First-principles data

C13H7ClN2O2 (No. 2); r2SCAN+rVV10 shifted to the HSE06 gap; direct absorption edge (α = 1 μm⁻¹): 3.62 eV; calculated offset of the absorption onset above the band gap: 0.16 eV; direct absorption edge (α = 10 μm⁻¹): 4.21 eV; direct optical absorption coefficient α at λ = 589 nm: 0.00 per μm; photovoltaic efficiency limit of a 0.5 μm film from direct optical transitions: 0.9 %
Mg5GeBr12 (No. 12); r2SCAN+rVV10 shifted to the HSE06 gap; direct absorption edge (α = 1 μm⁻¹): 4.28 eV; calculated offset of the absorption onset above the band gap: 0.07 eV; direct absorption edge (α = 10 μm⁻¹): 4.72 eV; direct optical absorption coefficient α at λ = 589 nm: 0.00 per μm; photovoltaic efficiency limit of a 0.5 μm film from direct optical transitions: 0.0 %
RbLi6NbO6 (No. 166); r2SCAN shifted to the HSE06 gap; direct absorption edge (α = 1 μm⁻¹): 5.68 eV; calculated offset of the absorption onset above the band gap: 0.34 eV; direct absorption edge (α = 10 μm⁻¹): 5.77 eV; direct optical absorption coefficient α at λ = 589 nm: 0.00 per μm; photovoltaic efficiency limit of a 0.5 μm film from direct optical transitions: 0.0 %
NaH3As2O7 (No. 12); r2SCAN shifted to the HSE06 gap; direct absorption edge (α = 1 μm⁻¹): 5.81 eV; calculated offset of the absorption onset above the band gap: 0.29 eV; direct absorption edge (α = 10 μm⁻¹): 6.66 eV; direct optical absorption coefficient α at λ = 589 nm: 0.00 per μm; photovoltaic efficiency limit of a 0.5 μm film from direct optical transitions: 0.0 %